Computed values

Within r²SCAN, AuGa (P6_3/mmc) (non-spin-polarized) is found to have a theoretical electronic band gap of 0.00 eV. Experimentally, AuGa (B31, Pnma) has a band gap of 0 eV (a metal, no gap).